We ran TASK on V_O + F near the Al2O3/In0.5Ga0.5As(001) interface with cation termination (0.1 Å into In0.5Ga0.5As from interface 1 (cation-terminated top (001) face of In0.5Ga0.5As, in contact with Al2O3)) (remark: one site in one model; shallow levels aren't counted; includes a wider rearrangement of the stack) and found that its stable charge state q for E_F anywhere in the In0.5Ga0.5As band gap is 1 e.